With DFT (r2SCAN), we obtain for the tungsten rhenium carbide WRe3C2 (space group P3m1, No. 156) a root-mean-square Fermi velocity of 4.79 10⁵ m/s, a plasma frequency along a of 4.44 eV, a plasma frequency along b of 4.44 eV and a plasma frequency along c of 3.36 eV.